According to PET-OMat-S (machine-learned potential), PtCdPb (Imma, orthorhombic) has a formation energy per atom of -0.16 eV atom⁻¹.
According to rev-vdW-DF2, Co6ZrNiGe5 (P-6m2) (remark: doubtful: it includes the strain energy of another functional's geometry) has a formation energy per atom of -0.24 eV atom⁻¹.
At the GGA-PBE level, WSTe (P6̄m2, hexagonal) (remark: doubtful: it includes the strain energy of another functional's geometry) shows a formation energy per atom of -0.29 eV atom⁻¹.
At the GGA-PBE level, Cd₄SnSe₄Te (R3m, rhombohedral) shows a formation energy per atom of -0.43 eV atom⁻¹.
At the PET-MAD-S 1.6 (machine-learned potential) level, Ge3Hf3N8 (Pm) shows a formation energy per atom of -0.90 eV atom⁻¹.
According to GGA-PBEsol, Al2BP3 (C222) has a formation energy per atom of -0.35 eV atom⁻¹.
According to DFT-LDA, NbMoSe₃Te (P3m1, trigonal) (remark: doubtful: it includes the strain energy of another functional's geometry) has a formation energy per atom of -0.66 eV atom⁻¹.
According to GGA-PBE, Ge2InScTe5 (P3m1) (remark: doubtful: it includes the strain energy of another functional's geometry) has a formation energy per atom of -0.42 eV atom⁻¹.
According to PBE+D3(BJ), NaSbCl₂I₂ (P3m1, trigonal) has a formation energy per atom of -0.91 eV atom⁻¹.
At the GGA-PBEsol level, WS₂ (Pnma, orthorhombic) shows a formation energy per atom of -0.37 eV atom⁻¹. Experimentally, WS2 (P63/mmc) has a formation enthalpy of -259.41 kJ/mol, or -0.89619 eV/atom (298 K).
According to GGA-PBE, YInAlN₃ (Imm2, orthorhombic) (remark: doubtful: it includes the strain energy of another functional's geometry) has a formation energy per atom of -0.87 eV atom⁻¹.
At the DFT-LDA level, Ta2O5 (Cmmm) shows a formation energy per atom of -3.19 eV atom⁻¹. When Ta2O5 (phase not stated) is measured, the formation enthalpy is -2060 kJ/mol, or -3.05 eV/atom.